Calculated properties

DFT-r2SCAN predicts that Au3Ga2Bi [#59] has a ΔEf of -0.12 eV atom⁻¹.
DFT-r2SCAN predicts that SrYAuS3 [#11] has a ΔEf of -1.79 eV atom⁻¹.